Simulation summary

| formula | space group | case | functional | remark | atomic volume [Å³ per atom] |
|---|---|---|---|---|---|
| Mg7SiN6 | Ibam | -0.8% isotropic strain within the (001) plane | PBE | - | 11.5 |
| ZrTi2N3 | Immm | uniaxial strain ∥ [010]: -2% | PET-MAD-S 1.6 (machine-learned potential) | - | 10.3 |
| BaSrZr2O6 | Cmcm | -1.6% biaxial strain in the (001) plane | PBE | - | 14.4 |
| Na6AsPSe8 | P-4 | - | MACE-MPA-0 (machine-learned potential) | doubtful | 25.8 |